Computed values

orthorhombic Ni5Al3 (space group Cmmm, #65), 0.2 at.% excess Al, with the a axis shorter than b by r2SCAN + dilute-defect thermodynamics (remark: this method missed its lab check on diffusion in compounds) => total effective barrier to diffusion via V_Ni in the a direction at 300 °C, formation and migration included 2.34 eV, total effective diffusion barrier (formation + migration) for Ni_i along [100] at 300 °C 4.52 eV
free pair of neutral chromium and iodine atoms, lowest electronic state found, classical scattering by the repulsive part of the potential, by centre-of-mass energy by scalar-relativistic r2SCAN (remark: not checked against measurements) => momentum-transport cross section for collisions at 100 eV 4.70 Å², momentum-transport cross section for collisions at 300 eV 2.89 Å², momentum-transport cross section for collisions at 1000 eV 1.49 Å², momentum-transport cross section for collisions at 3000 eV 0.778 Å²
TiN(111) terminated by a full O overlayer where the next N plane would sit, with one H per three O, reaction OH* + EtOH → OEt* + H2O (EtOH = ethanol), 0.93 nm² cell by rev-vdW-DF2//r2SCAN+rVV10 (remark: r2SCAN+rVV10 missed its lab check on barriers) => activation barrier relative to the adsorbed state 2.35 eV, transition-state level, with the zero of energy at the separated reactants 1.61 eV
α-cristobalite SiO2(101) with single silanols (one OH per surface Si) at 4.9 per nm², reaction O-HfBr3* + H2O → O-HfBr2(OH)* + HBr (co-reactant's ligand exchange; following O-H* + HfBr4 → O-HfBr3* + HBr; the grafted Hf is bonded to one O and one OH of the surface), 1.63 nm² cell by r2SCAN+rVV10 => Bader net atomic charge on the reacting Hf atom, transition state 2.54 e, Bader net atomic charge on the reacting Br atom, transition state -0.19 e, Bader net atomic charge on the reacting O atom, transition state -1.28 e, Bader net atomic charge on the reacting H atom, transition state 0.20 e
reaction GaFI2(g) + e⁻ → GaI2⁺(g) + F⁻(g) + e⁻ by ωB97M-V//ωB97X-D3(BJ) (remark: not checked against measurements) => thermodynamic threshold energy at 0 K 9.10 eV
interstitial C in a stack of amorphous SiO2 between Ru(0001) electrodes with 1.1 more O per nm², 1.0 Å from the electrode's outer plane at interface 1, 10.5×10¹³ per cm² by DFT-PBEsol (remark: one site in one model; only its sign was checked against measurements) => change in n-type Schottky barrier height, ΔSBH_n (positive with rising EWF) 0.07 eV
a free-standing (100) film of 6 cation layers cut from antipolar orthorhombic (Pbca) ZrO2, indexed on a 10.1 × 5.3 × 5.1 Å cell, with 1 × (3 O replaced by 2 N) on each face per 27 Å² cell by PBEsol on r2SCAN+rVV10 geometries (remark: not checked against measurements) => specific surface energy (mean of both faces, relative to the crystal and free NH3 and H2O at 0 K) 4.4 J m-2, E_rel w.r.t. bulk monoclinic P21/c, NH3(g) and H2O(g) at 0 K 1255.4 meV per cation, bulk energy of the parent phase with respect to monoclinic P21/c bulk 41.0 meV per cation, formation energy from the clean slab per 2 N substituted for 3 O (NH3 consumed, H2O released, negative if exothermic) 4.403 eV, absolute vacuum-level difference between the two surfaces 0.00 eV
tetragonal TaAs (space group I4_1md, #109), freestanding 0.59-nm-thick (001)-oriented thin film, 4 atomic layers, unlike faces with the top one Ta-terminated by DFT (r2SCAN) (remark: not checked against measurements; magnetic here, unlike the bulk, perhaps spuriously) => E − E_bulk per atom at 0 K 0.837 eV per atom, effective surface energy γ_eff at 0 K (excess energy per nominal area) 2.26 J m-2